Computed values

r2SCAN+rVV10 gives a single Cr adatom on free-standing monolayer h-BN with one B monovacancy under 6% biaxial tensile strain (adsorption configuration, supercell of 71 atoms excluding the adatom) a highest occupied molecular orbital (HOMO) energy with respect to the vacuum on the atom's side of the sheet of -5.42 eV and an E_LUMO − E_vac (atom side) of -2.98 eV. HSE06+rVV10 on r2SCAN+rVV10 geometries predicts that one Ag atom on free-standing pristine monolayer GaSe (where it lands, in a periodic sheet of 64 atoms) has a highest occupied molecular orbital (HOMO) energy with respect to the vacuum on the atom's side of the sheet of -4.22 eV and an E_LUMO − E_vac (atom side) of -3.61 eV. HSE06+rVV10 on r2SCAN+rVV10 geometries gives free-standing pristine h-BN monolayer with one Zr adatom (adsorption configuration, supercell of 72 atoms excluding the adatom) a highest occupied molecular orbital (HOMO) energy with respect to the vacuum on the atom's side of the sheet of -3.44 eV and an E_LUMO − E_vac (atom side) of -2.01 eV. r2SCAN+rVV10 gives one Co adatom on a free-standing one-layer h-BN sheet with a single B vacancy whose 3 rim atoms are O in place of the host atoms (adsorption configuration, supercell of 71 atoms excluding the adatom) a highest occupied molecular orbital (HOMO) energy with respect to the vacuum on the atom's side of the sheet of -3.29 eV and an E_LUMO − E_vac (atom side) of -1.71 eV.